Computed values

Compound & Symmetry & System & Method & Remark & Net moment [μB per atom] \\
\hline
AgMnO2 & C2/m & +2% biaxial strain in the (100) plane & DFT (r2SCAN) & not the ground state & 1.00 \\
Ag3Ni2Rh & P4/mmm & - & DFT (PBEsol) & - & 0.21 \\